Formula & System & Functional & Remark & Energy of the transition state relative to the neutral site alone and H2 in the gas [eV] \\
\hline
an O vacancy near the interface of amorphous Al2O3 on amorphous In3GaZn2O8 & 6.6 Å into the amorphous In3GaZn2O8 from interface 2, total charge 0, reaction: the O vacancy + H2 → 2 H on its cations & RPBE & one path at one site in one model; the H2 is bound to the site; an end point may not be fully relaxed; more than one step, with one saddle converged; not checked against measurements & 2.16 \\